Computed values

Calculations on the (010) surface of LuWO4Cl (P-1) (ending in Cl over O, from the bulk band edges) with r²SCAN yield an ionisation energy of 8.47 eV.
With HSE, we obtain for the (001) face of BaZrN<sub>2</sub> (P4/nmm, No. 129) (outermost layer Ba, subsurface N, from the bulk band edges) an ionisation energy of 2.55 eV.
Calculations on the Bi self-interstitial in β-BiNbO<sub>4</sub> (optimal growth conditions for forming the defect) with r²SCAN with HSE06 band edges (remark: further charges may be stable) yield a defect formation energy at mid-gap of 2.37 eV.
Calculations on the (101) face of BeCdSn<sub>2</sub>As<sub>4</sub> (I-4, No. 82) (outermost layer half a layer of Cd, subsurface As, from the bulk band edges) with r²SCAN+rVV10 yield a CBM depth below vacuum of 4.36 eV.
With r²SCAN, we obtain for the (001) face of NbPSe (Immm, No. 71) (outermost layer Se, subsurface Nb) a surface formation energy of 1.09 J/m2.
Calculations on the (001) surface of Sr3ZnCoO6 (C2/c) (ending in Sr over O and, on the other side, ending in O over SrZn) with r²SCAN+U yield a surface energy γ̄ (mean of top and bottom surfaces) of 1.19 J/m2, a position of filled surface states above the valence band edge of 0.32 eV and an isotropic part of the mean tensile surface stress of 0.5 N/m.
With r²SCAN, we obtain for the (001) face of NbMnP (Pnma, No. 62) (outermost layer Nb, subsurface P) a surface formation energy of 2.29 J/m2.
With HSE, we obtain for the (110) face of Sr<sub>2</sub>CeO<sub>4</sub> (Pbam, No. 55) (outermost layer Sr, subsurface O, from the bulk band edges) a CBM depth below vacuum of 0.40 eV.